Simulation summary

When potassium tetrasilicate wadeite is calculated with DFT (r2SCAN), the ε_∞ (r2SCAN) is 2.62. We ran DFT (r2SCAN) on AsSe2 (P21) and found that its ε_∞ (r2SCAN) is 10.21. We ran DFT (r2SCAN) on Ag₂Al₂SeS₃ (C2) and found that its ε_∞ (r2SCAN) is 5.47. We ran DFT (r2SCAN) on orthorhombic magnesium germanium nitride (Pna2₁) and found that its ε_∞ (r2SCAN) is 4.63. When AgGa₃As₂Se₂ (P-4m2) is calculated with DFT (r2SCAN), the ε_∞ (r2SCAN) is 9.75. We ran DFT (r2SCAN) on NaInW2O8 (P2/c) and found that its ε_∞ (r2SCAN) is 4.00. When AgCuCdSiSe4 (I-4) is calculated with DFT (r2SCAN), the ε_∞ (r2SCAN) is 8.09. When K2MgO2 (Ibam) is calculated with DFT (r2SCAN), the ε_∞ (r2SCAN) is 2.76.